Calculated properties

Compound & Symmetry & Case & Method & Remark & Result \\
\hline
amorphous InGaZnO₄ & - & O atom (neighbours Ga at 1.86 Å (which has 4 O), Zn at 2.02 Å (4 O), In at 2.19 Å (5 O), In at 2.26 Å (6 O); 2.57 Å from the defect) at an O vacancy (charge 0; the missing O was bonded to 2 In, 1 Ga and 1 Zn; nearest metals In at 2.1 Å, Zn at 2.2 Å, In at 2.3 Å, Ga at 2.4 Å and Zn at 3.3 Å) & r²SCAN ΔSCF & not checked against measurements; a learned potential made the glass & O 1s BE shift vs. mean O BE of the defect-free film 0.99 eV \\
α-cristobalite SiO₂(101) surface with 4.9 single silanol groups per nm² & - & O atom (in C5MoO5; bonded to C; accepting an H bond from O; one of 4 alike) of the adsorbed product of the step Mo(CO)6 → Mo(CO)5* + CO, θ = 0.61 nm⁻² & PBEsol ΔSCF on r²SCAN+rVV10 geometries & not checked against measurements; the product may have lower forms & core-level O 1s binding-energy shift (relative to O bonded to C in gaseous hexacarbonylmolybdenum) -1.05 eV \\
a-In–Ga–Zn–O with cation ratio In:Ga:Zn = 4:1:1 & - & O atom (of a hydroxyl; neighbours In at 2.12 Å (which has 6 O), In at 2.20 Å (6 O), In at 2.38 Å (6 O); H at 0.984 Å; 0.98 Å from the defect) at interstitial H (charge +1; as a hydroxyl; nearest metals In at 2.7 Å, In at 2.7 Å, In at 2.8 Å, In at 3.0 Å and In at 3.1 Å) & HSE06 ΔSCF on r²SCAN geometries & a learned potential made the glass; the structure isn't a minimum in HSE06; includes a lasting rearrangement of the glass; without the cell's charged background, about 0.2 eV higher per unit of positive charge & O 1s BE shift vs. mean O BE of the defect-free film 1.46 eV \\
a-SiO₂-coated a-InGaZnO₄ (model structure 2) & - & O atom (bonded to 2 Si at 1.61 to 1.62 Å with an angle of 122°; 5.9 Å into the amorphous SiO2 from the interface) in a stack & HSE06 ΔSCF & atoms' shifts narrowly missed their lab check; one small model of the interface; includes this model's interface dipole & oxygen 1s binding energy minus its average over the interior of the amorphous InGaZnO₄ layer 1.67 eV \\
SiO2 on Si(001) (model 3) & - & O atom (bonded to 3 Si at 1.75 to 1.82 Å; 2.1 Å from the defect's centre; 2.1 Å into the Si from the interface) at a regular Si-Si bond with added H (charge +1; 1.1 Å into the Si from the interface) in a stack & r²SCAN ΔSCF on HSE06 geometries & atoms' shifts narrowly missed their lab check; one small model of the interface; the named bond stays whole, and another breaks & defect-induced shift in the O 1s binding energy of the same atom 2.12 eV \\
o-phase Hf₀.₅Zr₀.₅O₂ MIM stack (TiN(111) electrodes, O excess of 5.6 atoms nm⁻²) & - & O atom (bonded to 2 Hf at 2.11 to 2.27 Å and 2 Zr at 2.19 to 2.23 Å; 2.6 Å from the defect's centre; 4.1 Å into the orthorhombic Hf0.5Zr0.5O2 from the electrode's outer plane that the polarization points away from) at interstitial H (2.2 Å into the orthorhombic Hf0.5Zr0.5O2 from the electrode's outer plane that the polarization points away from) in a stack & r²SCAN ΔSCF & atoms' shifts narrowly missed their lab check; one small model of the interface; the oxide has a head-to-head domain wall; the shift's zero is unsure by a few tenths of an eV & core-level O 1s binding-energy shift (relative to the mean line 3 to 5.5 Å from the metal in the orthorhombic Hf0.5Zr0.5O2 without the defect) -0.24 eV \\
atomistic model 2 of GeO₂ on the (001) surface of germanium & - & O atom (bonded to 2 Ge at 1.74 to 1.75 Å with an angle of 142°; 5.0 Å into the amorphous GeO2 from the interface) in a stack & PBEsol ΔSCF on HSE06 geometries & atoms' shifts narrowly missed their lab check; one small model of the interface & oxygen 1s binding energy minus its average over the interior of the amorphous GeO₂ layer -0.13 eV; initial-state ΔBE(O 1s) vs. mean line in the a-GeO₂ interior -0.09 eV; final-state part of the O 1s CLS (vs. a-GeO₂ interior mean) -0.04 eV \\
hafnon (hafnium(IV) silicate) & - & antimony incorporated on the hafnium sublattice (Sb_Hf), charge -1, atom: O with 1 Si at 1.61 Å, 1 Hf at 2.16 Å and 1 Sb at 2.24 Å, 2.2 Å from the defect & HSE06 ΔSCF on r²SCAN geometries & such values missed their lab check & O 1s core-electron binding energy shift (ΔCEBE) relative to the pristine lattice -0.77 eV \\
hafnium zirconate & Pc, no. 7 & oxygen–zirconium divacancy (V_O–V_Zr), polar orthorhombic phase, Hf and Zr in alternate (001) planes, charge -2, on the O site with 2 Zr at 2.04 to 2.16 Å and 1 Hf at 2.13 Å, atom: O with 2 Hf at 2.06 to 2.08 Å and 1 Zr at 2.12 Å, 2.3 Å from the defect & PBEsol ΔSCF on r²SCAN geometries & such values missed their lab check & ΔEB(O 1s) relative to the same site in the perfect lattice -1.07 eV; O 1s core-level binding energy shift relative to the average over O sites in the perfect crystal -0.84 eV \\
indium zinc oxide (amorphous, 2 In per 1 Zn) & - & O atom (neighbours In at 2.08 Å (which has 6 O), In at 2.10 Å (5 O), In at 2.14 Å (5 O); 2.88 Å from the defect) at an O vacancy (charge 0; the missing O was bonded to 3 In; nearest metals In at 1.6 Å, In at 2.0 Å, In at 2.3 Å, In at 3.6 Å and In at 3.6 Å) & LAK ΔSCF on r²SCAN geometries & not checked against measurements; a learned potential made the glass; it may ionize in a larger cell & O 1s BE shift vs. mean O BE of the defect-free film -0.20 eV \\
fluorinated monoclinic HfO2(-111), with 18.3 F per nm² & - & O atom (bonded to C, and to Hf of the surface) of intact adsorbed acetic acid, coverage 0.76 per nm² & PBEsol ΔSCF on r²SCAN+rVV10 geometries & not checked against measurements; the surface is metastable, as it has a lower form; a bond of the surface opens & chemical shift ΔEb of the oxygen 1s binding energy relative to oxygen bonded to carbon in AcOH vapour 1.06 eV \\
a-In–Ga–Zn–O with cation ratio In:Ga:Zn = 1:2:1 & - & O atom (neighbours Ga at 1.89 Å (which has 4 O), Ga at 1.91 Å (5 O), Zn at 2.14 Å (4 O), In at 2.29 Å (6 O)), defect-free quenched configuration #3 & LAK ΔSCF on r²SCAN geometries & not checked against measurements; a learned potential made the glass & O 1s BE shift vs. mean O BE of the defect-free film 0.62 eV \\
SiO₂ on strained Si₀.₅Ge₀.₅(001) lattice-matched in plane to Si & - & O atom (bonded to 2 Si at 1.64 to 1.65 Å with an angle of 142°; 0.4 Å into the Si0.5Ge0.5 from the interface) in a stack & r²SCAN ΔSCF on HSE06 geometries & atoms' shifts narrowly missed their lab check; one small model of the interface; the alloy is an ordered stand-in; includes this model's interface dipole & oxygen 1s binding energy minus its average over the interior of the amorphous SiO₂ layer -1.37 eV \\
a-In–Ga–Zn–O with cation ratio In:Ga:Zn = 1:3:6 & - & O atom (neighbours Ga at 1.91 Å (which has 3 O), Ga at 1.94 Å (4 O), Zn at 2.02 Å (4 O), Zn at 2.04 Å (5 O); 2.7 Å from the defect) at interstitial H (charge -1; as H on metal; nearest metals Ga at 1.6 Å, In at 2.4 Å, Zn at 2.9 Å, Ga at 2.9 Å and Ga at 3.0 Å) & LAK ΔSCF on r²SCAN geometries & not checked against measurements; a learned potential made the glass; usually not the lowest form at this charge; without the cell's charged background, about 0.2 eV higher per unit of positive charge & O 1s BE shift vs. mean O BE of the defect-free film 0.79 eV \\
HfO₂/SiO₂/Si(110) & - & O atom (bonded to 3 Si at 1.77 to 1.96 Å; 2.0 Å from the defect's centre; 1.0 Å into the amorphous SiO2 from the Si/SiO2 interface at the channel's upper face) at a Si dangling bond (backed by three Si, a centre of the Pb family) (charge +1; 0.5 Å into the Si from the Si/SiO2 interface at the channel's upper face) in a stack & HSE06 ΔSCF & atoms' shifts narrowly missed their lab check; one small model of the interface & O 1s XPS chemical shift from the mean line inside the amorphous SiO₂ on the top face of the channel in the defect-free stack 1.07 eV \\
hydroxylated w-ZnO(0001) with a bridging OH coverage of 5.6 nm⁻² & - & O atom (bonded to H and C, and to Zn of the surface; donating an H bond to O) of intact adsorbed MeOH, θ = 0.92 nm⁻² & PBEsol ΔSCF on r²SCAN+rVV10 geometries & not checked against measurements; the slab has an unscreened polarization field; a bond of the surface opens & O 1s core-level shift (CLS) with respect to O bonded to H and C in gas-phase MeOH -3.15 eV \\